Formula	Symmetry	System	Functional	Remark	Result
zinc blende BP	-	Si_i	HSE	a lower state may be missing; this method missed its lab check	upper limit of the stable charge-state range 2 e; lowest stable defect charge state 0.00 e
tetragonal ZrO2	-	H_i	r²SCAN with HSE06 band edges	-	upper limit of the stable charge-state range 1 e; lowest stable defect charge state -1 e
2H-WS2	-	Y_W	r²SCAN+rVV10 with HSE06 band edges	this method missed its lab check	upper limit of the stable charge-state range 0.00 e
YAl3N4	Cm	W_Y, ordered alloy	HSE	-	upper limit of the stable charge-state range 3 e; lowest stable defect charge state 0.00 e
ZnInGaO4	R3m	vanadium at the indium position	DD-RSH-CAM	this method missed its lab check	upper limit of the stable charge-state range 2 e; lowest stable defect charge state 0.00 e
cubic BAs	F-43m	Si_As	HSE	not checked against measurements	upper limit of the stable charge-state range 0.00 e; lowest stable defect charge state -1 e
α-Ga2O3	R-3c	interstitial Ta	r²SCAN with HSE06 band edges	a lower state may be missing; a further charge may be stable	upper limit of the stable charge-state range 5 e; lowest stable defect charge state 0.00 e
wurtzite CdSe	P63mc	Na on Cd's site	DD-RSH-CAM	a further charge may be stable; this method missed its lab check	upper limit of the stable charge-state range 1 e; lowest stable defect charge state -1 e